First-principles data

r2SCAN on r2SCAN+rVV10 geometries predicts that the reaction P=O + NH3 → P(NH2)-OH of one molecule with one P=O bond in borophosphosilicate glass with a 3:2:14 molar ratio of boron to phosphorus to silicon (model composition Si28B6P4O75) (reaction at one representative 1.45 Å bond, the attacked phosphorus lying 1.45, 1.57, 1.57 and 1.60 Å from its four bonded O atoms, the double-bonded oxygen joined to 1 P) (remark: the same calculation in r2SCAN+rVV10 missed its lab check on reaction energies; the glass is a bond-switching model) has an energy change on reaction, starting from the free gas and the gas-free glass (negative when favoured) of 0.92 eV.

r2SCAN predicts that F at the Σ7 symmetric tilt grain boundary with [0001] tilt axis and (21-30) boundary plane in hcp Ru (segregation site: most compressed Ru, boundary area per solute atom = 0.61 nm²) (remark: this method missed its lab check; the solute relaxes over 1 Å off that site) has an energy change on moving the solute from a substitutional site in bulk Ru to the segregation site of -2.05 eV.

r2SCAN ΔSCF on r2SCAN+rVV10 geometries predicts that a C atom (in C10H8Ru; bonded to H, 2 C and Ru; C-C 1.42 to 1.43 Å, C-Ru 2.18 Å; one of 4 alike) of reacted RuCp2 (split into C10H8Ru (on Ir) and 2 × H (on Ir)) on uncovered (111) face of iridium (coverage = 0.98/nm2) (remark: not checked against measurements; other products may be lower) has an initial-state part of the C 1s shift (relative to C bonded to H, 2 C and Ru in gaseous RuCp2, after adding the adsorbate-free surface's work function) of 2.58 eV.

LAK on r2SCAN geometries predicts that the P63mc phase of ZnO incorporating 2.6×10²¹ Ti atoms per cm³ in place of 6.25% of its Zn atoms (without spin-orbit coupling, periodic arrangement of neutral dopant atoms, undoped bulk r2SCAN cell dimensions) (remark: not checked against measurements; dopant states pin the Fermi level, so the carrier count is an estimate) has a mean energy of the lowest majority-spin Ti d level in the conduction band (above the valence band edge) of 3.13 eV, a bottom of the lowest majority-spin Ti d level in the conduction band (above the valence band edge) of 2.94 eV, a top of the lowest majority-spin Ti d level in the conduction band (above the valence band edge) of 3.24 eV, a fractional occupation of the lowest-energy majority-spin Ti d level in the CB of 49 % and a share on Ti of the lowest majority-spin Ti d level in the conduction band of 83 %.

scalar-relativistic MP2 predicts that an isolated F⁰–Zn⁰ atom pair (head-on approach along the lowest potential curve found, at the stated c.m. energy) (remark: not checked against measurements) has a distance of closest approach at 1 eV of 1.356 Å, a distance of closest approach at 3 eV of 1.301 Å, a distance of closest approach at 10 eV of 1.184 Å, a distance of closest approach at 30 eV of 1.025 Å, a distance of closest approach at 100 eV of 0.808 Å and a distance of closest approach at 300 eV of 0.592 Å.

HSE06 on r2SCAN+rVV10 geometries gives wurtzite GaN with Sc on 25% of the cation sites ((0001) film at -3% biaxial strain, one quasi-random Ga36Sc12N48 cell, uniform polarization reversal through the layered hexagonal structure) (remark: not checked against measurements) an activation barrier for ferroelectric switching of 555.5 meV per formula unit.

CCSD(T)//ωB97X-D3(BJ) predicts that dissociative ionization of gaseous GeHCl2 into GeHCl + Cl⁺ + 2 e⁻ by electron impact (remark: not checked against measurements) has an Eth (thermochemical, 0 K) of 15.42 eV.

PBEsol ΔSCF on r2SCAN+rVV10 geometries gives an O atom (in C2F3O2; bonded to C) of reacted CF3COOH (split into C2F3O2 (on Si) and H (on O)) on SiO2 (amorphous, dried, strained and exposed Si, free OH: 1.4/nm²) (coverage = 0.69/nm2) (remark: not checked against measurements; one small patch, and a learned potential made the glass; the surface is metastable, as it has a lower form; other products may be lower) an O 1s binding energy minus that of O bonded to C in gaseous CF3COOH of -0.67 eV.

r2SCAN + Landauer transport predicts that interstitial H at the Σ7 (321)[-111] symmetric tilt grain boundary in CsCl-type NiAl (areal solute density 3.26 atoms/nm²) (remark: this method missed its lab check on pure metals' clean boundaries; may not be converged) has a ΔRA relative to the clean boundary of -0.113 fΩ m², a resistance–area product (RA) of 0.627 fΩ m², a mean electron reflection probability of 39.6 % and a ballistic Landauer conductance per unit area of 0.6319 ×10¹⁵ S/m².

r2SCAN ΔSCF predicts that a Zn atom (with a share of the trapped electrons; neighbours O at 1.96, 2.21 and 2.31 Å; nearest metal Zn at 2.53 Å; 1.57 Å from the defect) at an O vacancy holding one H (charge -1; as H on metal; the missing O was bonded to 2 Ga and 2 Zn; nearest metals Zn at 1.3 Å, Zn at 1.6 Å, Ga at 2.3 Å, In at 2.8 Å and Ga at 3.2 Å) in InGaZnO4 (amorphous, quench rate = 3 K/ps) (remark: not checked against measurements; a learned potential made the glass; it may ionize in a larger cell; metals trap two of the electrons, and in HSE06 such forms are almost never as stable as charge +1; without the cell's charged background, about 0.2 eV higher per unit of positive charge) has a Zn 2p core-level shift (CLS) from the mean Zn binding energy in the pristine film of -0.22 eV.

r2SCAN+rVV10 predicts that GaEt3 adsorbed on bare TiN(111), ending in Ti (molecular adsorbate, areal density 1.08 nm⁻²) (remark: this method missed its lab check; the slab's magnetism is unchecked; the slab's magnetism is probably much exaggerated; at best metastable, as a reacted form is lower in r2SCAN+rVV10) has an electronic adsorption energy ΔE_ads, exothermic negative of -2.67 eV.

LAK on r2SCAN geometries gives an In atom (neighbours O at 2.08, 2.09, 2.11, 2.22 and 2.34 Å; nearest metal Ga at 3.13 Å; 2.48 Å from the defect) at an O vacancy (charge +1; the missing O was bonded to 3 In and 1 Zn; nearest metals Zn at 1.8 Å, In at 2.2 Å, In at 2.3 Å, In at 2.5 Å and In at 3.6 Å) in amorphous multicomponent oxide with In, Ga and Zn cations in a mole ratio of 5:1:3 (remark: not checked against measurements; a learned potential made the glass; it may ionize in a larger cell; the isotropic part lacks core polarization; this form is never the stable one in HSE06) a Fermi contact term for ¹¹⁵In of 83.0 MHz, a ¹¹⁵In hyperfine interaction along the principal axis of weakest coupling of 81.0 MHz, an intermediate-magnitude principal value of the ¹¹⁵In hyperfine tensor of 81.0 MHz and a ¹¹⁵In A-tensor principal value (largest by absolute value) of 88.0 MHz.

harmonic transition-state theory on optB88-vdW//rev-vdW-DF2 predicts that cyclo[C(CH2CH3)(SiCl2)CHCHCHCH]* → EtCp* + SiCl2* on Si-terminated NiSi2(111) (remark: the same calculation in rev-vdW-DF2 missed its lab check on barriers) has a log10(kf/s⁻¹) at 200 °C of -1.3, a log10(kf/s⁻¹) at 300 °C of 1.3, a log10(kf/s⁻¹) at 400 °C of 3.1 and a log10 kb (s⁻¹ per site, unit coverages) at 300 °C of -0.6.

PBE0-D3(BJ)//ωB97X-D3(BJ) predicts that dissociative ionization of gaseous Fe(PF3)2 by electron impact to give Fe(PF3) + PF3⁺ + 2 e⁻ (remark: not checked against measurements; a ground state's spin is unsure) has an Eth (thermochemical, 0 K) of 12.22 eV.

ωB97M-V//r2SCAN+rVV10 predicts that the reaction O-H* + Ru(C6H6)(chd) → O-Ru(C6H6)(chd·H)* (Ru(C6H6)(chd) = (benzene)(1,3-cyclohexadiene)ruthenium) on amorphous Al2O3 with 7.2 OH per 100 Å² of surface (surface cell area 1.11 nm²) (remark: not checked against measurements; one patch of a glass that a learned potential made; other bonds change too; the slab has a lower form) has a reaction energy to the adsorbed products, relative to the separated reactants of -0.97 eV.

r2SCAN ΔSCF on r2SCAN+rVV10 geometries gives a surface Si atom (bonded to 3 Co, and to N and Si of the adsorbate; 0.2 Å above the adsorbate-free surface's top heavy atom) beside reacted SiH3(NiPr2) (split into C6H16NSi (on Co and Si) and H (on Co and Si)) on bare CoSi2(111) slab whose topmost trilayer is Si–Co–Si (coverage = 0.91/nm2) (remark: its lab check passed, but had no case like this; other products may be lower) a Si 2p3/2 core-level binding energy (CLBE, Fermi-level reference, aligned to one measured peak) of 99.37 eV, a Si 2p3/2 CLS relative to the substrate component of -0.02 eV, an initial-state contribution to the Si 2p3/2 core-level shift relative to the substrate peak of 0.16 eV and a Si 2p3/2 final-state shift vs. the substrate line of -0.18 eV.

ωB97M-V//ωB97X-D3(BJ) predicts that the gas-phase ion-pair formation e⁻ + TiCp2Cl → TiCp2⁺ + Cl⁻ + e⁻ (remark: not checked against measurements) has an Eth (thermochemical, 0 K) of 6.48 eV.

r2SCAN gives an O vacancy with added N near the interface of amorphous Al2O3 on amorphous InGaZnO4 (5.1 Å into the amorphous Al2O3 from interface 2) (remark: one site in one model; includes a wider rearrangement of the stack; a lower structure may be missing; an unsure charge correction; not checked against measurements) a binding energy with respect to atomic N (positive = exothermic binding) at EF = EV of amorphous InGaZnO4 of 3.23 eV and a binding energy Eb referenced to an isolated N atom, positive for a bound state, for the Fermi level at the middle of the amorphous InGaZnO4 band gap of 1.72 eV.

PBE0-D3(BJ) on r2SCAN+rVV10 geometries gives one N2 molecule in a-SiN:H ([H] = 20 at.%, cell composition Si44N62H26) (at the limiting constriction of one model cell, a ring with 9 Si and 9 N, centered 1.68 Å from the closest atom of the gas-free glass, tightest contact N–H at 2.06 Å) (remark: not checked against measurements; the glass is a bond-switching model; for the intact gas, which may also react with the glass) a percolation barrier for permeation through the glass, measured from the free gas of 1.09 eV and an activation energy for diffusion, from the most stable site to the top of the easiest path through the glass of 1.49 eV.

r2SCAN gives polar o-Hf0.5Zr0.5O2 co-doped with cation-site Sc (6.25%) and anion-site F (3.12%) (fully relaxed, one Hf15Zr15Sc2O62F2 SQS, uniform shift-across (SA) switching path through Pbcm, O passing through the cation planes) (remark: not checked against measurements) an activation barrier for ferroelectric switching of 151.7 meV per formula unit, an energy of the polarization-reversed state with respect to the starting state, for a fixed dopant arrangement of 1.0 meV per formula unit and a Psp (half the switching charge along c) of 66.7 μC/cm².

ωB97M-V/SMD//B3LYP-D4 gives the aqueous cleavage of the Si-O bond of Si(OH)F2-OSiH3 (a cluster model of SiO2) by water (helped by F⁻) (3 further explicit waters, etchant at 1 mol/L, associative path) (remark: this method missed its lab check; the change with temperature is unreliable) a Δ‡G at 80 °C (greatest increase from the reactants or any preceding local minimum, counting those off the path) of 61.7 kJ mol⁻¹ and a per-bond log10 TST rate (rate in s⁻¹) for 1 M etchant at T = 80 °C of 3.7.

DD-PBE0 on HSE06 geometries gives N on O's site next to Si on Hf's site in monoclinic HfO2 (P21/c) (charge +2, spin 1/2, on the O site with 3 Hf at a mean 2.08 Å, about C1 symmetry, nucleus: O with 1 N at 1.36 Å and 2 Hf at 2.07 to 2.18 Å, 1.36 Å from the atom with the most spin) an isotropic ¹⁷O hyperfine constant A_iso of -17.7 MHz, a ¹⁷O anisotropic HFCC A_aniso (A∥ = A_iso + 2A_aniso) of -31.6 MHz, a nuclear quadrupole coupling constant of ¹⁷O of -10.9 MHz and an integrated spin magnetization in the atom's Voronoi volume of 0.173 electrons.

PBEsol predicts that polar orthorhombic Hf0.5Zr0.5O2 (space group 29) with cation-site Bi at 12.5% and compensating O vacancies on 3.12% of the O sublattice (stress-free, one Hf14Zr14Bi4O62 SQS, monodomain, 1 = long axis, 3 = polarization direction with fluorite as the nonpolar reference) (remark: not checked against measurements) has a stiffness coefficient C11 of 283 GPa, a stiffness coefficient C22 of 308 GPa, a stiffness coefficient C33 of 310 GPa, a stiffness coefficient C23 of 107 GPa, a stiffness coefficient C13 of 91 GPa and a stiffness coefficient C12 of 115 GPa.

harmonic transition-state theory on RPBE//rev-vdW-DF2 predicts that the reaction Hacac* → acac* + H* on Al/Co-terminated CoAl(110) (Hacac: acetylacetone (enol), acac: acetylacetonate) (remark: the reactant is unbound in this method, so this means little) has a log10(kf/s⁻¹) at 200 °C of 11.6, a log10(kf/s⁻¹) at 300 °C of 11.8 and a log10(kf/s⁻¹) at 400 °C of 12.0.

ωB97M-V//ωB97X-D3(BJ) gives the gas-phase dissociation GeCl3(NEt2)⁺ → GeCl2(NEt2) + Cl⁺ (remark: not checked against measurements; the ion is at best metastable) a fragmentation energy at 0 K of 8.52 eV.

scalar-relativistic ωB97M-V predicts that an isolated Cr⁰–Kr⁰ atom pair (lowest electronic state found, unrestricted calculation) (remark: unlike r2SCAN's) has a number of spin-up minus spin-down electrons with the atoms 0.25 Å apart of 0.00, a number of spin-up minus spin-down electrons with the atoms 1.8 Å apart of 4 and a number of spin-up minus spin-down electrons with the atoms 2 Å apart of 4.

r2SCAN predicts that the V_Sc–F complex in cubic ScAl3 (Pm-3m) (F adjacent to 3 Al) has a ħω_min of the three F normal modes (frozen host) of 27 meV, a second-lowest of the three local vibrational mode energies of F (host atoms fixed) of 37 meV and a highest vibrational mode energy ħω of F (host atoms fixed) of 37 meV.

PBEsol on r2SCAN geometries gives a Mn_{Ti} center in cubic TiC (Fm-3m) (Δμi ≤ 0 and vacancy E_f ≥ 0 as the only bounds on the rich limits, no limits from other compounds) (remark: not checked against measurements) a solution energy of Mn under Ti-rich conditions, relative to bulk Mn of 1.41 eV and a solution energy of Mn under C-rich conditions, relative to bulk Mn of 0.74 eV.

RPBE//rev-vdW-DF2 gives CH4(ads) on NbSi2(10-12) with Si termination (remark: the same calculation in rev-vdW-DF2 missed its lab check) an adsorbate binding energy (negative = attractive) of 0.06 eV.

LAK on r2SCAN geometries gives an O atom (bonded to 2 In and 1 Ga; 2.99 Å from the defect) at interstitial H (charge +1; as a hydroxyl; nearest metals Ga at 2.4 Å, Ga at 2.5 Å, In at 2.5 Å, Ga at 2.8 Å and Ga at 2.9 Å) in amorphous In-Ga oxide (In:Ga = 1:5) (remark: such values missed their lab check; a learned potential made the glass) an oxygen-17 quadrupolar coupling C_Q of 3.84 MHz.

HSE06 on r2SCAN+rVV10 geometries gives HfO2:Zr (Pca2₁, Zr on 25% of cation sites) (stress-free, one SQS (Hf24Zr8O64), homogeneous switching, polar layers become spacers and spacers become polar) (remark: another path to the same state is lower) a computed electronic band gap (at the transition state) of 6.5 eV.

scalar-relativistic r2SCAN predicts that an isolated Sr⁰–Cs⁰ atom pair (head-on approach along the lowest potential curve found, at the stated c.m. energy) (remark: not checked against measurements) has a distance of closest approach at 1 eV of 2.994 Å, a distance of closest approach at 3 eV of 2.500 Å, a distance of closest approach at 10 eV of 2.048 Å, a distance of closest approach at 30 eV of 1.674 Å, a distance of closest approach at 100 eV of 1.295 Å and a distance of closest approach at 300 eV of 0.977 Å.